Simulation summary

bixbyite In2O3 (Ia-3), Ga on In's site next to interstitial F, charge 0, spin 1/2, on the In site with 6 O at a mean 2.18 Å, about C1 symmetry, nucleus: F with 2 In at 2.11 to 2.14 Å and 1 O at 2.34 Å, part of the defect, 2.34 Å from the atom with the most spin by HSE06 (remark: in a test radical the isotropic part was over 25% off the all-electron value) => ¹⁹F principal hyperfine coupling constant (smallest in magnitude) -4.14 MHz, principal value of A(¹⁹F) with the second-largest magnitude -4.99 MHz, ¹⁹F hyperfine A-tensor eigenvalue with the largest absolute value 303 MHz, AFC^core(¹⁹F) -69.8 MHz